Simulation summary

* zinc-blende GaAs [F-43m], O on As's site next to S on As's site, charge +1, spin 1/2, about Cs symmetry, nucleus: As with 4 Ga at 2.45 to 2.47 Å, 10.12 Å from the atom with the most spin: PBEsol on HSE06 geometries (remark: this charge is never the stable one; the isotropic part lacks core polarization; in a test radical the isotropic part was over 25% off the all-electron value) isotropic part of the ⁷⁵As hyperfine interaction 10.3 MHz, ⁷⁵As anisotropic hyperfine constant b (A∥ = a + 2b) 2.12 MHz